Computed values

Q: What does DFT (r2SCAN) give for a Ga atom (bonded to 4 O at 1.79 to 1.96 Å) in amorphous InGaZnO4 (defect-free, quenched sample 4) (remark: such values missed their lab check; a learned potential made the glass)?
A: The ⁷¹Ga C_Q is 26.3 MHz and the ηQ is 0.52.